At the r²SCAN+rVV10 with HSE06 band edges level, monolayer GeBi₂Te₄ stacked on monolayer ZnPS₃ (remark: this method failed a lab check: barrier for holes) shows a band offset VBM(ZnPS₃) − VBM(GeBi₂Te₄) of -1.489 eV.